Computed values

r2SCAN+D3(BJ)-ATM run on Li8 N2 Te1 [I4_1md, tetragonal], Bi on the Te site, substitution level 1/4 (remark: doubtful: the moment doesn't fit the electron count, so bands are partly filled on this k-mesh) finished: net spin magnetic moment per cell = 0.669 μ_B, max. atomic spin moment ms = 0.096 μ_B
GGA-PBEsol run on CdZnS2 [P-4m2], neutral Cd vacancy, 32-atom cell (remark: doubtful) finished: net spin magnetic moment per cell = 0.354 μ_B, max. atomic spin moment ms = 0.033 μ_B
MS-PBEl run on Ag1 Li1 O4 Sr2 [P4/mmm, tetragonal], neutral vacant Sr site, 32-atom simulation cell finished: net spin magnetic moment per cell = 2.001 μ_B, max. atomic spin moment ms = 0.130 μ_B
PBEsol+SOC run on CoPO4 [Pnma], As substituting for P, 25% As (remark: not the ground state) finished: net spin magnetic moment per cell = 15.9 μ_B, max. atomic spin moment ms = 2.920 μ_B, magnitude of the largest atomic orbital magnetic moment = 0.160 μ_B
GGA-PBEsol run on Ga2 O8 Sb1 Ta1 [Cmmm, orthorhombic], neutral vacant Ga site, 24-atom simulation cell finished: net spin magnetic moment per cell = 3 μ_B, max. atomic spin moment ms = 0.595 μ_B
WC run on Be2 Se3 Zn1 [Cc, monoclinic], Sb on the Se site (site 1 of 3), substitution level 1/18 finished: net spin magnetic moment per cell = 1 μ_B, max. atomic spin moment ms = 0.202 μ_B
r2SCAN+rVV10 run on Ag2CdGeS4 [Pmn21], Bi substituting for Cd, 1 in 4 finished: net spin magnetic moment per cell = 1 μ_B, max. atomic spin moment ms = 0.308 μ_B
HSEsol run on As1 Bi1 K4 Na2 [P-6m2, hexagonal], S on the As site, substitution level 1/4 (remark: doubtful) finished: net spin magnetic moment per cell = 1 μ_B
r2SCAN meta-GGA run on gadolinium stannate [Fd-3m, cubic], Se on the O site (next to 4 Gd), substitution level 1/28 finished: net spin magnetic moment per cell = 56 μ_B, max. atomic spin moment ms = 6.917 μ_B
GGA-PBEsol run on In4Al2P3As3 [P3m1], Fe substituting for Al (site 1 of 2), 1 in 8 (remark: doubtful: the moment doesn't fit the electron count, so bands are partly filled on this k-mesh) finished: net spin magnetic moment per cell = 4.559 μ_B, max. atomic spin moment ms = 3.293 μ_B
vdW-DF-cx run on Ti4AlN3 [P63/mmc], Cr substituting for Al, 25% Cr finished: net spin magnetic moment per cell = 3.015 μ_B, max. atomic spin moment ms = 2.760 μ_B
GGA-PBEsol run on Cd5 S6 Zn1 [Pm, monoclinic], neutral vacant Cd site (site 5 of 5), 24-atom simulation cell (remark: doubtful: the moment doesn't fit the electron count, so bands are partly filled on this k-mesh) finished: net spin magnetic moment per cell = 0.593 μ_B, max. atomic spin moment ms = 0.117 μ_B
r2SCAN+rVV10 run on Br6 Li1 Na1 Sn2 [R3, rhombohedral], Bi on the Sn site (site 1 of 2), substitution level 1/6 finished: net spin magnetic moment per cell = 1 μ_B, max. atomic spin moment ms = 0.415 μ_B
DD-PBE0 run on Cd5 Hg1 S2 Se4 [P3, trigonal], Ag on the Cd site (next to 1 S and 3 Se), substitution level 1/15 (remark: doubtful) finished: net spin magnetic moment per cell = 1 μ_B
DFT-LDA run on As2 Ga4 N1 P1 [P-4m2, tetragonal], neutral N self-interstitial, 32-atom simulation cell finished: net spin magnetic moment per cell = 0.926 μ_B, max. atomic spin moment ms = 0.345 μ_B
HSE06 hybrid DFT run on Sr2SnO4 [P42/ncm], P substituting for Sn, 1 in 4 (remark: doubtful) finished: net spin magnetic moment per cell = 0.500 μ_B, max. atomic spin moment ms = 0.109 μ_B